Simulation summary

crystal & system & theory & remark & result \\
\hline
a-InGaZnO$_4$ cooled at a rate of 270 × 10¹² K/s & In atom (bonded to 6 O; to 5 O without the defect; 2.74 Å from the defect) at interstitial H (charge +1; as a hydroxyl; nearest metals In at 2.7 Å, Zn at 2.8 Å, In at 2.8 Å, In at 3.1 Å and In at 3.1 Å) & HSE06 on r2SCAN geometries & such values missed their lab check, which had only other elements; a learned potential made the glass; includes a lasting rearrangement of the glass & ¹¹⁵In quadrupolar coupling constant C_Q 258 MHz \\
a-In–Ga–Zn–O with cation ratio In:Ga:Zn = 3:1:2 & In atom (bonded to 6 O; 3.56 Å from the defect) at an O vacancy (charge +2; the missing O was bonded to 3 In and 1 Ga; nearest metals Ga at 2.2 Å, In at 2.3 Å, In at 2.4 Å, In at 2.5 Å and Zn at 3.2 Å) & DFT-r2SCAN & such values missed their lab check, which had only other elements; a learned potential made the glass & ¹¹⁵In quadrupolar coupling constant C_Q 193 MHz; electric field gradient asymmetry parameter 0.77 \\
non-crystalline In$_2$O$_3$ & In atom (bonded to 6 O; 3.83 Å from the defect) at interstitial H (charge -1; as H on metal; nearest metals In at 1.9 Å, In at 1.9 Å, In at 2.7 Å, In at 2.7 Å and In at 3.4 Å) & LAK on r2SCAN geometries & such values missed their lab check, which had only other elements; a learned potential made the glass; usually not the lowest form at this charge; includes a lasting rearrangement of the glass & ¹¹⁵In quadrupolar coupling constant C_Q 245 MHz \\
a-In–Ga–Zn–O with cation ratio In:Ga:Zn = 3:1:1 & In atom (bonded to 5 O; 3.61 Å from the defect) at an O vacancy holding one H (charge +1; as H on metal; the missing O was bonded to 1 In and 3 Zn; nearest metals Zn at 2.0 Å, Zn at 2.1 Å, Zn at 2.4 Å, In at 2.5 Å and In at 3.0 Å) & DFT-r2SCAN & such values missed their lab check, which had only other elements; a learned potential made the glass & ¹¹⁵In quadrupolar coupling constant C_Q 237 MHz; electric field gradient asymmetry parameter 0.85 \\
amorphous In-Ga-Zn oxide (In:Ga:Zn = 4:1:1) & In atom (bonded to 5 O; to 6 O without the defect; 2.22 Å from the defect) at an O vacancy (charge +2; the missing O was bonded to 3 In and 1 Ga; nearest metals In at 2.2 Å, In at 2.4 Å, Ga at 2.6 Å, In at 2.8 Å and In at 3.8 Å) & LAK on r2SCAN geometries & such values missed their lab check, which had only other elements; a learned potential made the glass; the sign means little, as η is near 1 & ¹¹⁵In quadrupolar coupling constant C_Q 130 MHz \\
a-InGaO (In:Ga = 1:1) & In atom (bonded to 5 O; 3.15 Å from the defect) at an O vacancy holding two H (charge 0; as two H on metals; the missing O was bonded to 2 In and 1 Ga; nearest metals Ga at 1.9 Å, In at 2.1 Å, In at 2.2 Å, Ga at 3.6 Å and In at 3.7 Å) & HSE06 on r2SCAN geometries & such values missed their lab check, which had only other elements; a learned potential made the glass & ¹¹⁵In quadrupolar coupling constant C_Q -245 MHz \\
a-In–Ga–Zn–O with cation ratio In:Ga:Zn = 2:1:1 & In atom (with a share of the trapped electrons; neighbours O at 2.15, 2.19, 2.41, 2.41 and 2.47 Å; nearest metal In at 2.86 Å; 1.87 Å from the defect) at an O vacancy (charge 0; the missing O was bonded to 3 In and 1 Ga; nearest metals In at 1.5 Å, In at 1.9 Å, Ga at 2.4 Å, In at 2.8 Å and Zn at 3.2 Å) & HSE06 on r2SCAN geometries & such values missed their lab check, which had only other elements; a learned potential made the glass; includes a lasting rearrangement of the glass & ¹¹⁵In quadrupolar coupling constant C_Q -364 MHz; electric field gradient asymmetry parameter 0.43 \\
amorphous In-Ga-Zn oxide (In:Ga:Zn = 1:2:1) & In atom (bonded to 6 O at 2.11 to 2.35 Å), defect-free, quenched sample 1 & r2SCAN with semicore states & such values missed their lab check, which had only other elements; a learned potential made the glass & ¹¹⁵In quadrupolar coupling constant C_Q 228 MHz \\